reaction Ru(chd)(CO)3(g) + 3 O3(g) → Ru(s) + C6H6(g) + 3 CO2(g) + H2(g) + 3 O2(g), chd: 1,3-cyclohexadiene by optB88-vdW//rev-vdW-DF2 (remark: this method missed its lab check, putting depositions too far uphill) -> reaction energy (electronic) -11.05 eV, reaction free energy ΔG(T = 200 °C, pi = 1 bar for each gas) -13.61 eV, reaction free energy ΔG(T = 300 °C, pi = 1 bar for each gas) -14.11 eV, reaction free energy ΔG(T = 400 °C, pi = 1 bar for each gas) -14.60 eV
beta-Ga2O3 (C2/m), vacancy of O next to interstitial H, on the O site with 3 Ga neighbours at a mean 1.91 Å, net spin 0 μB at charge +3 and 1 μB at charge +2, in a metastable form at charge +3 by HISS (remark: it has rearranged away from the named sites; one charge is never the lowest (negative U); the pair isn't bound at some charges; this method missed its lab check) -> trap level Et − Ev (+3/+2) 3.02 eV, trap depth Ec − Et (+3/+2) 2.37 eV
a-HfO2 (6.7 OH/nm²), reaction OH* + iPrOH → OiPr* + H2O (iPrOH = isopropanol), 1.19 nm² supercell by HSE06-D3(BJ)//r²SCAN+rVV10 (remark: not checked against measurements; one patch of a glass that a learned potential made) -> energy change of reaction from isolated reactants to adsorbed products -1.04 eV, overall reaction energy, separated reactants to separated products -0.16 eV, byproduct desorption energy, E_des 0.88 eV
gas-phase reaction Si(CH3)3(N(CH3)2) + cyclo[CH2SiH2CH2SiH2] → Si(CH3)3(CH2SiH2CH2SiH2N(CH3)2), second reactant: a molecular model of a carbosilane ring of two Si; surface modeled: a low-k organosilicate by ωB97X-D3(BJ) -> ΔS‡ (298 K, 1 bar, singlet path, vs. separated reactants) -221.8 J/(mol K), ZPE contribution to ΔH‡ relative to the separated reactants on the singlet surface 13.9 kJ/mol